Simulation summary

formula; symmetry; case; theory; calculated band gap [eV]
Sr3InAlSi2; Imm2; (010) surface, 11.9 Å film; HSE06; 0.00